Calculated properties

We ran r2SCAN on the (100) facet of Sr5N2Se2 (C2/m, No. 12) (11.5 Å thick film) and found that its calculated bandgap energy is 1.16 eV.
We ran HSE12s on PbCN2 (Pnma, No. 62) and found that its calculated bandgap energy is 2.47 eV.
When RuCo2PtSi2 (P4mm) is calculated with PBEsol, the calculated bandgap energy is 0.00 eV.
We ran HSE06 on the (11-20) facet of CoPt2Ni3 (P3m1, No. 156) (7.9 Å thick film) and found that its calculated bandgap energy is 0.00 eV.
We ran PBEsol on the (100) facet of Li2MgTiO4 (I-4m2, No. 119) (6.0 Å thick film) and found that its calculated bandgap energy is 1.93 eV.
When Ti3CAs (Cmcm) is calculated with r2SCAN, the calculated bandgap energy is 0.00 eV.
When the (100) facet of TiTaW4 (Cmmm, No. 65) (6.7 Å thick film) is calculated with HSE06, the calculated bandgap energy is 0.00 eV.
When the (10-11) surface of Ca4Au2Ge (R-3m) (12.9 Å film) is calculated with HSE06, the calculated bandgap energy is 0.00 eV.
We ran HSE06 on the (0001) surface of MgNi2Cu3 (R-3m) (6.3 Å film) and found that its calculated bandgap energy is 0.00 eV.
We ran HSE06 on RbLiZnO2 (C2/m, No. 12) and found that its calculated bandgap energy is 3.81 eV.
When the (010) surface of Sc4ZrN5 (Immm) (6.7 Å film) is calculated with HSE06, the calculated bandgap energy is 0.00 eV.
Experimentally, TiRh3 (Pm-3m) has a band gap of 0 eV (a metal, no gap). When TiRh3 (P6_3/mmc, No. 194) is calculated with TASK, the calculated bandgap energy is 0.00 eV.